Task: estimate the SevenNet-l3i5 (machine-learned potential) result for SnCdZnO3 in P-3m1, #164.
Answer: lowest optical phonon at the zone centre (negative if imaginary) -92.40 cm⁻¹